Computed values

Task: estimate the r2SCAN+U result for RbCr4O8 (No. 87).
Answer: field gradient Vzz (Rb) 5.39 ×10²¹ V/m², field gradient's asymmetry (Rb) 0.00, quadrupole coupling size (Rb) 17.4 MHz, highest NQR line (Rb) 8.69 MHz, field gradient Vzz (Cr) -4.14 ×10²¹ V/m² and field gradient's asymmetry (Cr) 0.98

Task: estimate the HSE06 result for Cs2CdPdF6 (No. 139).
Answer: calculated band gap 3.25 eV